Calculated properties

Task: estimate the DFT (PBE) result for monoclinic Ba4NbS8Sb (space group C2/m) (+2.4% [010] uniaxial strain).
Answer: average volume per atom 28.5 Å^3/atom